Calculated properties

SiO₂(101) (α-cristobalite, 4.9 single silanols/nm²), gain peak (mostly the symmetric C-H stretch of CH3 bonded to O) in the infrared difference spectrum (after less before, reacting groups only, field normal to the surface, 20 cm-1 line width) of the step O-Hf(OMe)3* + H2O → O-Hf(OH)(OMe)2* + MeOH (earlier: Hf(OMe)4 monomer binds at O-H and loses OMe as MeOH), A_cell = 1.6 nm² | r²SCAN+rVV10 (remark: such values missed their lab check in r2SCAN+rVV10; the product may have lower forms) | harmonic frequency: 2973 cm⁻¹